Calculated properties

Formula & System & Method & Remark & Result \\
\hline
initially clean monoclinic WO$_3$(001) with 5.5 HF per nm² adsorbed & 1.08 nm² surface cell & r²SCAN+rVV10 & - & pre-modification mean Bader charge of surface O that becomes bonded to 3 added H -0.80 e; post-modification mean Bader charge of surface O bound to 3 added H -1.22 e \\
β-Si3N4(0001) with 6.0 NH2 and 6.0 NH per nm², after adsorbing 0.7 HF per nm² & 1.50 nm² cell & r²SCAN+rVV10 & - & pre-modification mean Bader charge of surface Si that becomes bonded to 1 added F 3.22 e; post-modification mean Bader charge of surface Si bound to 1 added F 3.26 e; mean Si–N back-bond length before modification, for back bonds that stay intact, surface Si bonded to 1 of the added F 1.723 Å; mean bond distance from surface Si carrying 1 added F to its back-bonded N neighbors, intact bonds, after modification 1.705 Å \\
14.4 O per nm² adsorbed on fully H-capped Ge(111) (one H on every topmost Ge) & 1.25 nm² surface cell & r²SCAN+rVV10 & a rebuilt layer, which a real surface needn't reach & pre-modification mean Bader charge of surface Ge that becomes bonded to 3 added O 0.16 e; post-modification mean Bader charge of surface Ge bound to 3 added O 1.83 e; mean Ge–Ge back-bond length before modification, for back bonds that stay intact, surface Ge bonded to 3 of the added O 2.439 Å; average backbond length to Ge after the modification for surface Ge bound to 3 of the added O (intact backbonds only) 2.413 Å \\
OH-capped Si(111) with 2.6 OH per nm² swapped for F (one OH on every top Si before exchange) & 1.15 nm² surface cell & r²SCAN+rVV10 & - & pre-modification mean Bader charge of surface Si that becomes bonded to 1 added F 0.87 e; post-modification mean Bader charge of surface Si bound to 1 added F 0.79 e; mean Si–Si back-bond length before modification, for back bonds that stay intact, surface Si bonded to 1 of the added F 2.351 Å; average backbond length to Si after the modification for surface Si bound to 1 of the added F (intact backbonds only) 2.346 Å \\
monolayer-H-terminated 4H-SiC(000$\bar{1}$), one H per surface C atom, after adsorbing 1.0 HF per nm² & 0.98 nm² surface cell & r²SCAN+rVV10 & a rebuilt layer, which a real surface needn't reach; on the hexagonally stacked one of this polytype's two terraces & pre-modification mean Bader charge of surface C that becomes bonded to 1 added H -2.89 e; post-modification mean Bader charge of surface C bound to 1 added H -2.15 e; mean C–Si back-bond length before modification, for back bonds that stay intact, surface C bonded to 1 of the added H 1.884 Å; mean bond distance from surface C carrying 1 added H to its back-bonded Si neighbors, intact bonds, after modification 1.866 Å \\
Ag(100) + 12.0 F/nm² (adsorbed on the bare surface) & 1.33 nm² surface cell & r²SCAN+rVV10 & a rebuilt layer, which a real surface needn't reach & pre-modification mean Bader charge of surface Ag that becomes bonded to 1 added F 0.02 e; post-modification mean Bader charge of surface Ag bound to 1 added F 0.16 e; mean Ag–Ag back-bond length before modification, for back bonds that stay intact, surface Ag bonded to 1 of the added F 2.877 Å; average backbond length to Ag after the modification for surface Ag bound to 1 of the added F (intact backbonds only) 2.882 Å \\
initially bare GaAs(110), after adsorbing 17.7 O per nm² & 1.35 nm² cell & r²SCAN+rVV10 & a rebuilt layer, which a real surface needn't reach & pre-modification mean Bader charge of surface As that becomes bonded to 1 added O -0.76 e; post-modification mean Bader charge of surface As bound to 1 added O 0.90 e \\
surface formed by adsorbing HBr on bare GaN(10$\bar{1}$0) at an areal density of 4.1 nm⁻² & 0.99 nm² surface cell & r²SCAN+rVV10 & - & pre-modification mean Bader charge of surface Ga that becomes bonded to 1 added Br 1.55 e; post-modification mean Bader charge of surface Ga bound to 1 added Br 1.62 e; mean Ga–N back-bond length before modification, for back bonds that stay intact, surface Ga bonded to 1 of the added Br 1.867 Å; mean bond distance from surface Ga carrying 1 added Br to its back-bonded N neighbors, intact bonds, after modification 1.941 Å \\
initially bare α-Al2O3(0001), after replacing 2.9 O per nm² by 2 Br each & 1.37 nm² cell & r²SCAN+rVV10 & a rebuilt layer, which a real surface needn't reach & mean Bader charge of lifted surface Al bonded to 2 Br from the added atoms, before modification 2.60 e; mean q$_{Bader}$(Al) after modification, lifted surface Al bonded to 2 added Br atoms 2.49 e \\
Cu(100) + 15.8 F/nm² (adsorbed on the bare surface) & 1.01 nm² surface cell & r²SCAN+rVV10 & a rebuilt layer, which a real surface needn't reach & pre-modification mean Bader charge of surface Cu that becomes bonded to 2 added F -0.02 e; post-modification mean Bader charge of surface Cu bound to 2 added F 0.43 e; mean Cu–Cu back-bond length before modification, for back bonds that stay intact, surface Cu bonded to 2 of the added F 2.500 Å; average backbond length to Cu after the modification for surface Cu bound to 2 of the added F (intact backbonds only) 2.524 Å \\
Ru(10$\bar{1}$0) + 26.2 F/nm² (adsorbed on the bare surface) & 0.92 nm² surface cell & r²SCAN+rVV10 & a rebuilt layer, which a real surface needn't reach; its electronic state is in doubt; r2SCAN+rVV10's magnetism here may be an artefact & pre-modification mean Bader charge of surface Ru that becomes bonded to 1 added F 0.03 e; post-modification mean Bader charge of surface Ru bound to 1 added F 0.25 e; mean Ru–Ru back-bond length before modification, for back bonds that stay intact, surface Ru bonded to 1 of the added F 2.660 Å; average backbond length to Ru after the modification for surface Ru bound to 1 of the added F (intact backbonds only) 2.642 Å \\
initially bare In0.5Ga0.5As(110), after adsorbing 16.5 Cl per nm² & 1.46 nm² cell & r²SCAN+rVV10 & a rebuilt layer, which a real surface needn't reach; the alloy is an ordered stand-in & pre-modification mean Bader charge of surface Ga that becomes bonded to 1 added Cl 0.73 e; post-modification mean Bader charge of surface Ga bound to 1 added Cl 0.90 e; mean Ga–As back-bond length before modification, for back bonds that stay intact, surface Ga bonded to 1 of the added Cl 2.478 Å; mean bond distance from surface Ga carrying 1 added Cl to its back-bonded As neighbors, intact bonds, after modification 2.425 Å \\
Au(111) + 6.9 O/nm² (adsorbed on the bare surface) & 0.87 nm² surface cell & r²SCAN+rVV10 & a rebuilt layer, which a real surface needn't reach & mean Bader charge of lifted surface Au bonded to 4 O from the added atoms, before modification -0.03 e; mean q$_{Bader}$(Au) after modification, lifted surface Au bonded to 4 added O atoms 1.19 e; Au–Au distance prior to modification, averaged over the intact back bonds of a lifted surface Au that ends up bound to 4 added O 2.899 Å; mean Au–Au back-bond length after modification (intact bonds, lifted surface Au bound to 4 added O) 3.194 Å \\